{"compound": "IrP2", "space_group": "P21/c", "method": "r2SCAN", "frequency of the most intense IR-active phonon [cm^-1]": 317, "IR intensity of the most intense mode [km/mol]": 550, "sum of IR intensities [km/mol]": 1491, "largest ωLO among the polar modes [cm^-1]": 484}
{"compound": "silver orthothioarsenite", "space_group": "#161", "method": "r2SCAN", "frequency of the most intense IR-active phonon [cm^-1]": 322, "IR intensity of the most intense mode [km/mol]": 448, "sum of IR intensities [km/mol]": 1081, "largest ωLO among the polar modes [cm^-1]": 361}
{"compound": "PdRuHf2Sb2", "space_group": "#122", "method": "r2SCAN", "frequency of the most intense IR-active phonon [cm^-1]": 217, "IR intensity of the most intense mode [km/mol]": 645, "sum of IR intensities [km/mol]": 1940, "largest ωLO among the polar modes [cm^-1]": 245}
{"compound": "BaNdCuO5B", "space_group": "#100", "method": "r²SCAN and HSE06", "frequency of the most intense IR-active phonon [cm^-1]": 1250, "IR intensity of the most intense mode [km/mol]": 1570, "sum of IR intensities [km/mol]": 7103, "largest ωLO among the polar modes [cm^-1]": 1329}
{"compound": "Ca2YW2O8(AsO4)", "space_group": "I41/a", "method": "r2SCAN", "frequency of the most intense IR-active phonon [cm^-1]": 730, "IR intensity of the most intense mode [km/mol]": 3552, "sum of IR intensities [km/mol]": 13276, "largest ωLO among the polar modes [cm^-1]": 938}
{"compound": "BaCuInF7", "space_group": "C2/c", "method": "r²SCAN and HSE06", "frequency of the most intense IR-active phonon [cm^-1]": 515, "IR intensity of the most intense mode [km/mol]": 213, "sum of IR intensities [km/mol]": 2062, "largest ωLO among the polar modes [cm^-1]": 571}
{"compound": "MnB2O4", "space_group": "#15", "method": "r²SCAN+U and HSE06", "frequency of the most intense IR-active phonon [cm^-1]": 1001, "IR intensity of the most intense mode [km/mol]": 1851, "sum of IR intensities [km/mol]": 6327, "largest ωLO among the polar modes [cm^-1]": 1244}
{"compound": "TaBa2N3", "space_group": "#15", "method": "r2SCAN", "frequency of the most intense IR-active phonon [cm^-1]": 679, "IR intensity of the most intense mode [km/mol]": 1755, "sum of IR intensities [km/mol]": 7112, "largest ωLO among the polar modes [cm^-1]": 950}
{"compound": "ZrOS", "space_group": "P213", "method": "r2SCAN", "frequency of the most intense IR-active phonon [cm^-1]": 503, "IR intensity of the most intense mode [km/mol]": 1669, "sum of IR intensities [km/mol]": 3185, "largest ωLO among the polar modes [cm^-1]": 626}
{"compound": "Co4Sr3BaO12", "space_group": "#1", "method": "r²SCAN+U and PBEsol+U", "frequency of the most intense IR-active phonon [cm^-1]": 484, "IR intensity of the most intense mode [km/mol]": 5047, "sum of IR intensities [km/mol]": 13016, "largest ωLO among the polar modes [cm^-1]": 683}
{"compound": "Ca2SnVO6", "space_group": "P21/c", "method": "r²SCAN+U and HSE06", "frequency of the most intense IR-active phonon [cm^-1]": 379, "IR intensity of the most intense mode [km/mol]": 1137, "sum of IR intensities [km/mol]": 11710, "largest ωLO among the polar modes [cm^-1]": 771}
{"compound": "Zn2GeS4", "space_group": "I-42m", "method": "r2SCAN", "frequency of the most intense IR-active phonon [cm^-1]": 302, "IR intensity of the most intense mode [km/mol]": 829, "sum of IR intensities [km/mol]": 1922, "largest ωLO among the polar modes [cm^-1]": 412}
{"compound": "sternbergite (Fe2AgS3)", "method": "r²SCAN and HSE06", "frequency of the most intense IR-active phonon [cm^-1]": 346, "IR intensity of the most intense mode [km/mol]": 366, "sum of IR intensities [km/mol]": 1206, "largest ωLO among the polar modes [cm^-1]": 411}
{"compound": "Ca2SrBN3", "space_group": "#123", "method": "r2SCAN", "frequency of the most intense IR-active phonon [cm^-1]": 1706, "IR intensity of the most intense mode [km/mol]": 2312, "sum of IR intensities [km/mol]": 7105, "largest ωLO among the polar modes [cm^-1]": 1758}
{"compound": "VTaO5", "space_group": "#14", "method": "r2SCAN", "frequency of the most intense IR-active phonon [cm^-1]": 728, "IR intensity of the most intense mode [km/mol]": 2446, "sum of IR intensities [km/mol]": 16739, "largest ωLO among the polar modes [cm^-1]": 1070}
{"compound": "CaUP2O8", "space_group": "#62", "method": "r²SCAN+U and HSE06", "frequency of the most intense IR-active phonon [cm^-1]": 958, "IR intensity of the most intense mode [km/mol]": 2660, "sum of IR intensities [km/mol]": 10997, "largest ωLO among the polar modes [cm^-1]": 1170}
{"compound": "AuKS", "space_group": "#63", "method": "r²SCAN+rVV10 and r²SCAN", "frequency of the most intense IR-active phonon [cm^-1]": 316, "IR intensity of the most intense mode [km/mol]": 105, "sum of IR intensities [km/mol]": 332, "largest ωLO among the polar modes [cm^-1]": 349}
{"compound": "TiBaN2", "space_group": "#129", "method": "r2SCAN", "frequency of the most intense IR-active phonon [cm^-1]": 363, "IR intensity of the most intense mode [km/mol]": 5247, "sum of IR intensities [km/mol]": 7385, "largest ωLO among the polar modes [cm^-1]": 820}
{"compound": "GaMoO3", "space_group": "C2/c", "method": "r²SCAN+U and HSE06", "frequency of the most intense IR-active phonon [cm^-1]": 620, "IR intensity of the most intense mode [km/mol]": 567, "sum of IR intensities [km/mol]": 3376, "largest ωLO among the polar modes [cm^-1]": 806}
{"compound": "BaGa12O19", "space_group": "P63mc", "method": "r2SCAN", "frequency of the most intense IR-active phonon [cm^-1]": 512, "IR intensity of the most intense mode [km/mol]": 2821, "sum of IR intensities [km/mol]": 21917, "largest ωLO among the polar modes [cm^-1]": 753}
{"compound": "PtO2", "space_group": "P63mc", "method": "r²SCAN+rVV10 and r²SCAN", "frequency of the most intense IR-active phonon [cm^-1]": 565, "IR intensity of the most intense mode [km/mol]": 730, "sum of IR intensities [km/mol]": 1472, "largest ωLO among the polar modes [cm^-1]": 651}
{"compound": "Ru2HfSi", "space_group": "Fm-3m", "method": "r2SCAN", "frequency of the most intense IR-active phonon [cm^-1]": 197, "IR intensity of the most intense mode [km/mol]": 2528, "sum of IR intensities [km/mol]": 4244, "largest ωLO among the polar modes [cm^-1]": 310}
{"compound": "Ag2In2SiSe6", "space_group": "Cc", "method": "r²SCAN+rVV10 and r²SCAN", "frequency of the most intense IR-active phonon [cm^-1]": 435, "IR intensity of the most intense mode [km/mol]": 357, "sum of IR intensities [km/mol]": 2041, "largest ωLO among the polar modes [cm^-1]": 463}
{"compound": "MgSr2S3", "space_group": "#62", "method": "r2SCAN", "frequency of the most intense IR-active phonon [cm^-1]": 337, "IR intensity of the most intense mode [km/mol]": 335, "sum of IR intensities [km/mol]": 2209, "largest ωLO among the polar modes [cm^-1]": 405}